1. ScAl2Si [I-4m2], lead incorporated on the silicon sublattice (Pb_Si), 20% Pb: PBEsol density of states within about 0.4 eV of the Fermi energy 0.370 states/eV per atom
2. Sc6Sn2Si [P31m]: optB88-vdW density of states within about 0.4 eV of the Fermi energy 1.327 states/eV per atom
3. L21 Co2FeAl, silver incorporated on the cobalt sublattice (Ag_Co), 6.25% Ag: LDA density of states within about 0.4 eV of the Fermi energy 0.719 states/eV per atom, spin polarisation near the Fermi level -38.10 %, total magnetic moment per cell 38.37 Bohr magnetons, highest spin magnetic moment among all atomic sites 2.645 Bohr magnetons
4. RuRhNi2Al4 [P4/mmm]: WC density of states within about 0.4 eV of the Fermi energy 0.445 states/eV per atom
5. PdTe2 (palladium ditelluride) [P-3m1], ruthenium incorporated on the palladium sublattice (Ru_Pd), 1 in 9: r2SCAN density of states within about 0.4 eV of the Fermi energy 0.426 states/eV per atom
6. L12 TiCo3, rhenium incorporated on the cobalt sublattice (Re_Co), 8.33% Re: N12 density of states within about 0.4 eV of the Fermi energy 1.175 states/eV per atom, total magnetic moment per cell 0.046 Bohr magnetons, highest spin magnetic moment among all atomic sites 0.016 Bohr magnetons
7. TaPdZn2 [P4/mmm], neutral palladium antisite on the tantalum site (Pd_Ta), 32-atom cell: HSE06 density of states within about 0.4 eV of the Fermi energy 0.368 states/eV per atom
8. CaYAgIn [F-43m], neutral silver antisite on the calcium site (Ag_Ca), 32-atom cell: r2SCAN density of states within about 0.4 eV of the Fermi energy 0.494 states/eV per atom
9. AuCu2SbS4 [Fmm2]: PBEsol density of states within about 0.4 eV of the Fermi energy 0.315 states/eV per atom
10. gamma-molybdenum monocarbide [P-6m2], rhodium incorporated on the molybdenum sublattice (Rh_Mo), 1 in 18: PBEsol density of states within about 0.4 eV of the Fermi energy 0.247 states/eV per atom
11. ordered TiSbTe0.75Se0.25 [C2]: SCAN+rVV10 density of states within about 0.4 eV of the Fermi energy 0.287 states/eV per atom
12. GdCoSi3 [Fmm2]: HSE06 density of states within about 0.4 eV of the Fermi energy 0.241 states/eV per atom, spin polarisation near the Fermi level 3.14 %, highest spin magnetic moment among all atomic sites 7.071 Bohr magnetons
13. Sc5Pd2Au [I4/mcm], zirconium incorporated on the scandium sublattice (Zr_Sc) (12-fold site), 1 in 20: r2SCAN+SOC density of states within about 0.4 eV of the Fermi energy 1.037 states/eV per atom
14. Ca2SnBiO6 [R3], neutral calcium monovacancy (V_Ca) (site 1 of 2), 30-atom cell: LDA density of states within about 0.4 eV of the Fermi energy 0.124 states/eV per atom
15. Zr4NbAu3 [P4/mmm]: r2SCAN-L density of states within about 0.4 eV of the Fermi energy 1.113 states/eV per atom
16. Zr3Ti3GaSb2 [P-62m]: AM05 density of states within about 0.4 eV of the Fermi energy 0.616 states/eV per atom
17. Zr4CO [Pnc2], neutral Zr vacancy (next to 1 C and 2 O), 24-atom cell: optPBE-vdW density of states within about 0.4 eV of the Fermi energy 0.755 states/eV per atom
18. ZrWMo2S8 [P3m1], indium incorporated on the molybdenum sublattice (In_Mo) (site 2 of 2), 1 in 8: rVV10 density of states within about 0.4 eV of the Fermi energy 0.276 states/eV per atom
19. Ni2CuSb [Fm-3m], neutral Cu vacancy, 32-atom cell: LDA density of states within about 0.4 eV of the Fermi energy 0.555 states/eV per atom
20. Ta5Mo [P-3m1], tungsten incorporated on the molybdenum sublattice (W_Mo), 1 in 6: HISS density of states within about 0.4 eV of the Fermi energy 0.812 states/eV per atom
21. Zr3AlN [Cmcm], Pb substituting for Zr (14-fold site), 16.7% Pb: SG4 density of states within about 0.4 eV of the Fermi energy 0.604 states/eV per atom
22. V3RhPt4 [Amm2]: PBEsol density of states within about 0.4 eV of the Fermi energy 0.985 states/eV per atom, V3Rh5–V3Pt5 mixing energy (Amm2 endmembers as reference) -36.18 meV per atom
23. V2MoCr [P4/mmm], neutral chromium monovacancy (v_Cr), 32-atom cell: HSE06 density of states within about 0.4 eV of the Fermi energy 0.731 states/eV per atom
24. WC-type hafnium monosulfide: HISS density of states within about 0.4 eV of the Fermi energy 0.054 states/eV per atom
25. Ta4MoS3Se7 [Cm]: rVV10 density of states within about 0.4 eV of the Fermi energy 0.571 states/eV per atom
26. Li7Mn5O12 [P2/m]: HSE06 (remark: doubtful: the cells may be in different spin or electronic states, so their differences needn't come from the stated change) density of states within about 0.4 eV of the Fermi energy 0.080 states/eV per atom, spin polarisation near the Fermi level -100 %
27. Rh2In2Sn [P4/mbm], silicon incorporated on the tin sublattice (Si_Sn), 1 in 6: PBEsol density of states within about 0.4 eV of the Fermi energy 0.448 states/eV per atom
28. Ag9Cu [P2/m]: r2SCAN density of states within about 0.4 eV of the Fermi energy 0.244 states/eV per atom
29. ScZrRh2 [Fm-3m], indium incorporated on the zirconium sublattice (In_Zr), 1 in 8: PBEsol (remark: doubtful: the average over energy may be far from the value at the Fermi level itself, and can even change the other way) density of states within about 0.4 eV of the Fermi energy 0.729 states/eV per atom
30. Sr2Rh5Sb4 [Fmmm]: LDA density of states within about 0.4 eV of the Fermi energy 0.577 states/eV per atom
31. Ti5Ta3N4 [P4mm], W substituting for Ti (site 1 of 5), 1 in 20: HSE06 density of states within about 0.4 eV of the Fermi energy 0.437 states/eV per atom
32. Pt2CuGa [I4/mmm], neutral platinum monovacancy (V_Pt), 32-atom cell: rMS-RPBEl density of states within about 0.4 eV of the Fermi energy 0.279 states/eV per atom